- Ag1 Fe2 Sb1 Te4 (space group No. 5): SevenNet-l3i5 (machine-learned potential) (remark: doubtful: it relaxed to a cell whose proportions differ from the given one's by over 8%) ΔE relative to the I-42m configuration -2.222 meV/atom
- As1 Cd4 I1 Se2 (space group No. 40): DFT (LDA) (remark: doubtful: it includes the strain energy of another functional's geometry) ΔE relative to the I-42m configuration 6.670 meV/atom
- Ga2 Mg1 N4 Sn1 (space group No. 38): vdW-DF (remark: doubtful: it includes the strain energy of another functional's geometry) ΔE relative to the I-42m configuration 55.96 meV/atom
- C4 Cu4 Lu3 Y1 (space group No. 25): DFT (r2SCAN) ΔE relative to the I-42m configuration -0.617 meV/atom
- Hg2 Li1 Te4 Tl1 (space group No. 5): hybrid DFT (HSE06) (remark: doubtful: it includes the strain energy of another functional's geometry) ΔE relative to the I-42m configuration 1.600 meV/atom
- AgCd2GaO4 (space group Ama2): DFT (LDA) (remark: doubtful: it includes the strain energy of another functional's geometry) ΔE relative to the I-42m configuration 35.61 meV/atom
- copper cadmium germanium selenide (space group No. 1): BEEF-vdW (remark: doubtful: it includes the strain energy of another functional's geometry) ΔE relative to the I-42m configuration 10.83 meV/atom
- Hg3 Te4 Zn1 (space group No. 7): WC ΔE relative to the I-42m configuration 5.244 meV/atom
- Ag3 Al1 S4 (space group No. 7): PBEsol+D3 (remark: doubtful: it includes the strain energy of another functional's geometry) ΔE relative to the I-42m configuration 8.269 meV/atom
- Au2 Cd1 Ge1 Te4 (space group No. 38): DFT (LDA) (remark: doubtful: it includes the strain energy of another functional's geometry) ΔE relative to the I-42m configuration 31.27 meV/atom
- AgHg2InSe4 (space group P1): DFT (LDA) (remark: doubtful: it includes the strain energy of another functional's geometry) ΔE relative to the I-42m configuration 6.143 meV/atom
- NaMg2InSe4 (space group Aem2): r²SCANh (remark: doubtful: it includes the strain energy of another functional's geometry) ΔE relative to the I-42m configuration 23.14 meV/atom
- Ag3 Bi1 Se4 (space group No. 38): SOGGA (remark: doubtful: it includes the strain energy of another functional's geometry) ΔE relative to the I-42m configuration -13.47 meV/atom
- Cd2 Hg1 Pb1 Se4 (space group No. 5): DFT-PBEsol ΔE relative to the I-42m configuration 1.262 meV/atom
- Hg1 Li2 Se4 Si1 (space group No. 40): DFT (r2SCAN) ΔE relative to the I-42m configuration 5.625 meV/atom
- MgGa2SiAs4 (space group Aem2): DFT-PBEsol ΔE relative to the I-42m configuration 24.22 meV/atom